LDA run on trigonal Pt1 S3 Se5 Sn3 (No. 156) (remark: doubtful: it includes the strain energy of another functional's geometry) finished: energy of formation = -0.39 eV per atom